* B at the Σ7 (321)[-111] symmetric tilt grain boundary in bcc Mo, interstitial, 2.69 solute atoms per nm²: r2SCAN + Landauer transport (remark: this method missed its lab check on pure metals' clean boundaries; the solute changed the boundary's structure; may not be converged) ΔRA relative to the clean boundary 0.081 fΩ m², area-specific resistance 0.848 fΩ m², mean probability of electron backscattering at the interface 50.2 %, Landauer–Büttiker conductance per unit area 0.5923 ×10¹⁵ S/m²
* NiAl (CsCl structure) Σ3 (112)[1-10] STGB containing Al substituted for Ni, solute coverage 2.49 atoms/nm²: r2SCAN + Landauer transport (remark: this method missed its lab check on pure metals' clean boundaries; may not be converged) ΔRA relative to the clean boundary 0.068 fΩ m², area-specific resistance 0.359 fΩ m², mean probability of electron backscattering at the interface 27.3 %, Landauer–Büttiker conductance per unit area 0.7611 ×10¹⁵ S/m²
* RuAl (CsCl structure) Σ3 (112)[1-10] STGB containing Zn substituted for Al, solute coverage 2.29 atoms/nm²: r2SCAN + Landauer transport (remark: this method missed its lab check on pure metals' clean boundaries; may not be converged) ΔRA relative to the clean boundary 0.039 fΩ m², area-specific resistance 0.694 fΩ m², mean probability of electron backscattering at the interface 48.7 %, Landauer–Büttiker conductance per unit area 0.7019 ×10¹⁵ S/m²
* interstitial C at the (131) twin boundary in C54 TiSi2, 1.37 solute atoms per nm², with a the shortest axis and c the longest: PBEsol + Landauer transport (remark: the same calculation in r2SCAN missed its lab check on pure metals' clean boundaries; may not be converged) ΔRA relative to the clean boundary -0.24 fΩ m², area-specific resistance 1.68 fΩ m², mean probability of electron backscattering at the interface 51.1 %, Landauer–Büttiker conductance per unit area 0.3045 ×10¹⁵ S/m²
* O interstitial solute at the 86° (8 -9 1 5)/(4 -3 -1 -15) asymmetric GB in hcp-Ru, 143 sites prescreened with a machine-learned potential, this one at rank 74 from the most stable, 0.97 solute atoms per square nanometre: r2SCAN + Landauer transport (remark: this method missed its lab check on pure metals' clean boundaries) ΔRA relative to the clean boundary 0.031 fΩ m², area-specific resistance 0.845 fΩ m², average electron reflection coefficient, incident from the (8 -9 1 5) grain 55.2 %, average electron reflection coefficient, incident from the (4 -3 -1 -15) grain 61.0 %, Landauer–Büttiker conductance per unit area 0.6874 ×10¹⁵ S/m²
* P at the Σ3 (112)[1-10] symmetric tilt grain boundary in fcc Ir, interstitial, 1.38 solute atoms per nm²: PBEsol+SOC + Landauer transport (remark: the same calculation in r2SCAN missed its lab check on pure metals' clean boundaries; may not be converged) ΔRA relative to the clean boundary -0.056 fΩ m², area-specific resistance 0.546 fΩ m², mean probability of electron backscattering at the interface 50.9 %, Landauer–Büttiker conductance per unit area 0.9327 ×10¹⁵ S/m²
* B at the Σ9 (221)[1-10] symmetric tilt grain boundary in fcc Rh, interstitial, 1.15 solute atoms per nm²: r2SCAN + Landauer transport (remark: this method missed its lab check on pure metals' clean boundaries; may not be converged) ΔRA relative to the clean boundary 0.015 fΩ m², area-specific resistance 0.419 fΩ m², mean probability of electron backscattering at the interface 48.6 %, Landauer–Büttiker conductance per unit area 1.160 ×10¹⁵ S/m²
* O-doped Σ13 (431)[-111] symmetric tilt GB in fcc Cu, on Cu sites, solute coverage 3.07 atoms/nm²: LAK + Landauer transport (remark: the same calculation in r2SCAN missed its lab check on pure metals' clean boundaries; may not be converged) ΔRA relative to the clean boundary 0.479 fΩ m², area-specific resistance 0.626 fΩ m², mean probability of electron backscattering at the interface 41.9 %, Landauer–Büttiker conductance per unit area 0.6699 ×10¹⁵ S/m²